formula & space group & method & remark & result \\
\hline
BaS$_2$O$_6$ & R3 & r²SCAN+D3(BJ) & - & calculated band-gap energy 6.03 eV \\
Ti3Ru & P4/mmm & PBEsol & - & calculated band-gap energy 0.00 eV \\
Sn$_8$PtZn$_3$ & Pm-3m & HISS & doubtful & electronic DOS in a window of about ±0.4 eV centered on the Fermi energy 0.429 states/eV per atom \\
ruthenium monosilicide (RuSi) & Pnma & PBEsol & - & volume per atom 13.3 Å³ per atom \\
Al$_2$CaAs$_2$ & R-3m & r2SCAN & - & direction-averaged hole mass m$_h$ (harmonic mean) 0.196 m_0; polycrystalline shear modulus in the Voigt-Reuss-Hill approximation 44.17 GPa; E$_{Hill}$ 107.8 GPa; elastic stiffness coefficient c$_{11}$ 133.9 GPa; elastic stiffness coefficient c$_{12}$ 30.24 GPa \\
Sn3Si5Ge8 & R3m & PBEsol & - & bulk modulus B 66 GPa \\
W$_6$TaTi & Amm2 & EAM (force field) & - & bulk modulus B 253 GPa \\
Cu$_3$Nb & Pm-3m & SevenNet-0 (machine-learned potential) & - & aggregate compressional wave velocity V$_P$ 4.926 km/s; polycrystalline transverse sound velocity 2.315 km/s; θ$_D$ from elastic constants 325.9 K \\